Computed values

compound, symmetry, system, functional, remark, result, observed
RuRhPtAl3, Amm2, "neutral Rh-on-Pt antisite, 24-atom cell", HISS, -, density of states within about 0.4 eV of the Fermi level 0.151 states/eV per atom, -
Cs₂RbScF₆(110) surface, No. 225, 13.2-Å-thick slab, DFT-PBEsol, -, ionization potential 7.1 eV, -
CaLa₂RhS₄O₂, No. 2, -, PBEsol+DMFT, -, largest lasting moment of a d shell in the paramagnet 0.064 μB; largest instantaneous moment of a d shell 1.194 μB; mass enhancement of the quasiparticles 1.024, -
LaScZrPt₂, No. 22, -, DFT-PBEsol, -, volume 22 Å³/atom, -
SrIrZn₂, No. 194, -, DFT-PBEsol, -, volume 21 Å³/atom, -
Co₂NiCuAl₄, No. 38, "substitutional Ga on the Al site (site 1 of 2), 1 in every 16 substituted", DFT-PBEsol, -, substitution energy 0.5 eV, -
PtCoO₂ delafossite, -, "substitutional Mg on the Co site, 1 in every 7 substituted", BEEF-vdW, -, density of states within about 0.4 eV of the Fermi level 0.387 states/eV per atom, -
In3VO4, Imm2, -, DFT-PBEsol, doubtful, electron effective mass 0.55 m_e, -
CrSi(001) surface, No. 129, 10.3-Å-thick slab, DFT-PBEsol, -, magnetic moment 0.5 μB/atom, -
B1 InP, -, -, optB88-vdW, -, calculated band gap 0.0 eV, "InP (zincblende, F-43m): band gap = 1.42 eV (direct)"
ordered Cd₀.₅Hg₀.₂₅Zn₀.₂₅Se, No. 38, -, DFT (r2SCAN), -, lattice constant a 4.252 Å; lattice constant b 8.537 Å; lattice constant c 12.07 Å, -
BiIn₃Se₆, No. 11, "substitutional Hf on the Bi site, 1 in every 4 substituted", r2SCAN+D3(BJ), -, substitution energy -2.3 eV, -
YScO₃(001) surface, No. 62, 10.8-Å-thick slab, DFT-PBEsol, -, electron affinity 2.0 eV, -
Li2MoOF5, Cm, "neutral Mo-on-Li antisite, 27-atom cell", DFT (r2SCAN), "doubtful: differences from other cells or methods may come from unequal k-meshes, smearings or other settings", largest spin moment on one atom 1.695 μB, -
Pd₅Si, No. 63, "neutral missing Pd atom (next to 11 Pd and 1 Si), 36-atom host supercell, Si-rich regime", TM, doubtful: it includes the strain energy of another functional's geometry, formation energy 0.9 eV, -
Pd₄NiCu₃, No. 123, "substitutional Co on the Cu site (site 2 of 3), 1 in every 12 substituted", DFT-PBEsol, -, density of states within about 0.4 eV of the Fermi level 1.007 states/eV per atom; spin polarisation near the Fermi level -41.08 %; net spin moment of the cell 8.231 μB; largest spin moment on one atom 2.178 μB, -
InSbSnS, No. 160, -, PET-MAD-S 1.6 (machine-learned potential), -, elastic constant C44 16.76 GPa; Poisson's ratio (Hill average) 0.343; longitudinal speed of sound in a polycrystal 3.036 km/s; transverse speed of sound in a polycrystal 1.483 km/s; elastic Debye temperature 158.1 K, -
Al₇As₂Sb₅, No. 8, -, HISS, -, calculated widest gap near the Fermi level 1.335 eV; calculated gap between filled and empty levels 1.335 eV, -
TiMoN₂(101̄0) surface, No. 164, 9.8-Å-thick slab, DFT (LDA), doubtful: it includes the strain energy of another functional's geometry, surface energy 2.4 J/m2, -
HfTa₂MoC₃, No. 160, -, OFR2, -, calculated band gap 0.0 eV, -
AuAg₅In₂, No. 55, "neutral In on the Ag site (site 2 of 3), 32-atom simulation cell", DFT (LDA), -, density of states within about 0.4 eV of the Fermi level 0.297 states/eV per atom, -
purple plague (AuAl2), Fm-3m, "W substituting for Al, 1 in 16", r2SCAN+SOC, -, density of states within about 0.4 eV of the Fermi level 0.254 states/eV per atom, -
NbFe, No. 221, -, SCAN, -, density of states within about 0.4 eV of the Fermi level 0.818 states/eV per atom; spin polarisation near the Fermi level 39.30 %; largest spin moment on one atom 1.865 μB, -
layered LiMoO2, R-3m, "(10-10) surface, 5.6 Å film", DFT-PBEsol, -, surface energy 1.9 J/m2, -